DFT results

half-Heusler ScPtSb (-2% isotropic strain within the (110) plane) was studied in PET-MAD-S 1.6 (machine-learned potential), where its E_strain equals 12.11 meV atom⁻¹ and its mean in-plane stress σ_∥ (positive = tensile) equals -4.623 GPa. CuInTe2 (space group I-42d) (-1.5% biaxial strain in the (110) plane) was studied in PET-OMAD-S (machine-learned potential), where its E_strain equals 3.494 meV atom⁻¹ and its mean in-plane stress σ_∥ (positive = tensile) equals -1.280 GPa.